First-principles data

Q: What does optB88-vdW//rev-vdW-DF2 give for the reaction H2* → 2 H* on Si-terminated NiSi2(111) precovered with 13.0 Si per nm² (1.15 nm² cell) (remark: the same calculation in rev-vdW-DF2 missed its lab check on clean surfaces' barriers; the surface itself rearranges)?
A: The activation barrier from the adsorbed reactant is 0.56 eV, the reverse activation barrier from the separately adsorbed products is 1.17 eV and the energy of the transition state relative to the gas-phase reactant is 0.47 eV.

Task: estimate the rev-vdW-DF2 result for the surface reaction Al(N(CH3)2)3* -> Al(N(CH3)2)2* + N(CH3)2* on RuAl(100) with Al termination, precovered with 22.3 Ru per nm² (surface cell area 1.61 nm²) (remark: this method missed its lab check on clean surfaces' barriers; the program warned about an electronic state; the search may have missed a lower arrangement of the layer).
Answer: activation barrier from the adsorbed reactant 0.71 eV, energy of the transition state relative to the gas-phase reactant -3.82 eV and energy of the transition state less that on the clean surface, both relative to the gas -1.66 eV

Task: estimate the r2SCAN+rVV10//rev-vdW-DF2 result for CH3CH2OH* → CH2CH2OH* + H* on Ru(0001) already carrying 5.9 × 10¹⁴ Cl adatoms/cm² (surface cell area 1.02 nm²) (remark: the same calculation in rev-vdW-DF2 missed its lab check on clean surfaces' barriers; the barrier may be too high, as the path starts above the reactants' lowest state).
Answer: activation barrier from the adsorbed reactant 0.82 eV, reverse activation barrier from the separately adsorbed products 0.64 eV and energy of the transition state less that on the clean surface, both relative to the gas 0.12 eV

Q: What does rev-vdW-DF2 give for the reaction dmap* → CH3N(CH3)CH2C(CH3)O* + H* on Ni/Si-terminated NiSi(111) precovered with 10.4 O per nm² (1.16 nm² cell, dmap: 1-dimethylamino-2-propoxide) (remark: this method missed its lab check on clean surfaces' barriers; the surface itself rearranges; the layer rearranges into a lower form than its reference; the layer has a lower arrangement that the search missed; counts from the reactant's rearranged layer; the search may have missed a lower arrangement of the layer; may include a further rebuilding of the surface)?
A: The activation barrier from the adsorbed reactant is 1.80 eV.